Formula  Space group  Case  Functional  Remark  Result
(0001)-oriented wurtzite-phase ZnO, surface-hydroxylated to 5.6 bridging OH groups/nm²  -  Cl atom (in Cl5Si2; bonded to Si; one of 5 alike) of reacted Si2Cl6 (split into Cl5Si2 (on O) and Cl (on Zn)), coverage 0.92 per nm²  HSE06 ΔSCF on r2SCAN+rVV10 geometries  not checked against measurements; the slab has an unscreened polarization field; other products may be lower  Cl 2p3/2 binding energy shift relative to Cl bonded to Si in gas-phase Si2Cl6 -2.55 eV
bare (111)-oriented aluminum surface  -  O atom (in C5H7O2; bonded to C, and to Al of the surface; one of 2 alike) of the adsorbed product of the step Cu(acac)2 → Cu(acac)* + acac*, coverage 0.91 per nm²  PBEsol ΔSCF on r2SCAN+rVV10 geometries  its lab check passed, but had no case like this; the product may have lower forms  BE(O 1s) relative to the Fermi edge with single-line experimental calibration 531.83 eV
hexagonal gallium nitride  -  Ge(Ga)-F(N), net spin 1 μB at charge +2 and 0 μB at charge +1  HSE  one charge is never the lowest (negative U); the pair isn't bound at some charges; such energies were too low in their lab check  vertical luminescence energy for conduction-band electron capture, initial defect charge +2 0.79 eV; vertical absorption energy for exciting an electron from the defect at charge +1 to the conduction band 2.79 eV; Eem for hole capture at q = +1 (vertical, if radiative) 0.43 eV; vertical photoionization energy for hole emission from charge state +2 2.42 eV
Sb in place of Si at the coincidence heterointerface of tetragonal MoSi2(110) and TiN(001)  -  one solute atom per 1.06 nm², matched at 6:12 surface cells, rotated by 1.7°, TiN strained by 2.7% and -3.8%  r²SCAN  this method missed its lab check; an idealized interface, with no sites tried inside the TiN  Rice-Wang strengthening energy per solute atom (positive = strengthening, negative = embrittling), solute remaining on the MoSi2 surface -1.56 eV; shift in the work of separation per unit interface area due to segregation, for cleavage leaving the solute on MoSi2 -0.24 J m-2
amorphous In-Ga-Zn-O (In:Ga:Zn = 10:1:1)  -  O atom (bonded to 3 In; 3.88 Å from the defect) at an O vacancy holding one H (charge -1; as H on metal; the missing O was bonded to 4 In; nearest metals In at 1.7 Å, In at 1.9 Å, In at 2.6 Å, In at 2.6 Å and In at 4.0 Å)  HSE06 on r2SCAN geometries  such values missed their lab check; a learned potential made the glass; it may ionize in a larger cell; metals trap two of the electrons, and in HSE06 such forms are almost never as stable as charge +1  nuclear quadrupole coupling constant C_Q of ¹⁷O 3.89 MHz
w-aluminum nitride  -  Zr(Al)-Mg(Al), in its lowest form at each charge  r²SCAN  not checked against measurements  relaxation volume in charge state 0 12.8 Å^3; rate of change of formation energy with (001) in-plane biaxial tensile strain at charge 0 -350 meV/%; strain derivative of the defect formation energy for uniaxial stress along [100] (tensile strain positive), charge state 0, minimum over defect orientations -134 meV/%; strain derivative of the defect formation energy for uniaxial stress along [100] (tensile strain positive), charge state 0, maximum over defect orientations -120 meV/%
amorphous In-Ga-Zn-O (In:Ga:Zn = 3:1:2)  -  O atom (neighbours In at 2.11 Å (which has 6 O), In at 2.14 Å (6 O), In at 2.18 Å (6 O), In at 2.43 Å (7 O), Zn at 2.49 Å (5 O)), defect-free, quenched sample 6, 1 eV broadening, energy scale calibrated to ZnO's measured peak  r2SCAN with a full core hole  not checked against measurements; a learned potential made the glass  O K-edge XANES peak height (absolute cross section, peak 1 of 3) 1.07 Mb; σ_peak (O K-edge, 2nd of 3 peaks) 0.91 Mb; O K-edge absorption cross section at the 3rd of 3 peaks 0.41 Mb
amorphous In-Ga-Zn-O (In:Ga:Zn = 1:4:1)  -  Zn atom (bonded to 4 O; 3.65 Å from the defect) at an O vacancy holding two H (charge +2; as one H on metal and a hydroxyl; the missing O was bonded to 1 In, 1 Ga and 1 Zn; nearest metals Ga at 2.1 Å, Zn at 2.2 Å, In at 2.7 Å, Ga at 2.8 Å and Zn at 3.1 Å)  LAK on r2SCAN geometries  such values missed their lab check; a learned potential made the glass  nuclear quadrupole coupling constant C_Q of ⁶⁷Zn 22.5 MHz
a-Ga-Zn-O (cation ratio Ga:Zn = 1:5)  -  Zn atom (bonded to 4 O; 3.04 Å from the defect) at an O vacancy holding two H (charge +2; as one H on metal and a hydroxyl; the missing O was bonded to 4 Zn; nearest metals Zn at 1.9 Å, Zn at 1.9 Å, Zn at 2.3 Å, Zn at 2.9 Å and Zn at 3.1 Å)  LAK on r2SCAN geometries  such values missed their lab check; a learned potential made the glass  nuclear quadrupole coupling constant C_Q of ⁶⁷Zn 20.2 MHz
bare β-Ga2O3 (010) surface  -  surface Ga atom (bonded to 5 O; 1.7 Å below the adsorbate-free surface's top heavy atom) beside the adsorbed product of the step Hf(NMe2)4 → Hf(NMe2)3* + NMe2*, coverage 0.73 per nm²  PBEsol ΔSCF on r2SCAN+rVV10 geometries  its lab check passed, but had no case like this; the surface is metastable, as it has a lower form; its calibration, in a metal, may not carry over; the product may have lower forms  Ga 2p3/2 binding energy (referenced to the vacuum level of the adsorbate-free surface, calibrated to one measured line) 1123.44 eV
reaction Si3H8* → SiH3SiH2* + SiH3* on Si-terminated PtSi(011) (axes b < a < c) precovered with 4.4 PF3 per nm²  -  1.58 nm² cell  harmonic transition-state theory on RPBE//rev-vdW-DF2  the surface itself rearranges; the layer rearranges into a higher form than its reference, and a lower one may exist; an adsorbed state may be short-lived; the layer rearranges into a lower form than its reference; the layer has a lower arrangement that the search missed; the search may have missed a lower arrangement of the layer; only an estimate, as no saddle converged; may be too fast, as any rise to the separated fragments isn't counted  300 °C reverse rate constant per site at unit coverages, log10(k/s⁻¹) 7.8
Os on Pt's site in free-standing monolayer 1T-PtS2  -  -  rev-vdW-DF2  not checked against measurements  formation energy when neutral (from hcp Os and fcc Pt) 1.58 eV
IrAl  Pm-3m  vacancy-mediated Ru diffusion, on Ir's site, paired with a vacancy of Ir  RPBE on r2SCAN geometries  not checked against measurements  solute–vacancy binding energy (positive = attractive) -0.06 eV
hydroxylated α-Al2O3(0001) surface bearing 15.3 bridging OH per nm²  -  reaction O-H* + O-Mg(OH)* → (O)2Mg* + H2O (condensation; following O-H* + MgCp2 → O-Mg(C5H5)* + CpH and then O-Mg(C5H5)* + H2O → O-Mg(OH)* + CpH; the grafted Mg is bonded to one O and two OH of the surface), 1.37 nm² cell  HSE06-D3(BJ)//r2SCAN+rVV10  not checked against measurements  ΔE_rxn (to separated products) 1.30 eV; energy change to the adsorbed products, before desorption 0.28 eV; gaseous product desorption energy 1.02 eV
Mo–O bond-breaking step in the wet etching of MoO3 (modeled by the MoO2(OH)-OMoO2OH cluster) by CH3COOH(aq)  -  3 further explicit waters, etchant at 1 mol/L, a path on which the metal first binds the new group  B3LYP-D4/C-PCM  this method missed its lab check; the metal has fewer neighbors than in many solids, so may react far more easily than its film; the metal may hold too few waters; ωB97M-V's barriers on metals are below measured ones; forms with a further bridge, which can be much lower, were left out  increase in Gibbs energy at 25 °C across the pair of points setting the barrier in ωB97M-V 40.5 kJ/mol
the reaction CH3CH2OH* → CH3CHOH* + H* on Mo(110) precovered with 2.3 acac per nm²  -  1.75 nm² cell, acac: acetylacetonate  harmonic transition-state theory on rev-vdW-DF2  this method missed its lab check on clean surfaces' barriers; the layer has a lower arrangement that the search missed  log10(kf/s⁻¹) at 200 °C 2.8; log10(kf/s⁻¹) at 300 °C 4.5; log10(kf/s⁻¹) at 400 °C 5.7; 300 °C reverse rate constant per site at unit coverages, log10(k/s⁻¹) 3.4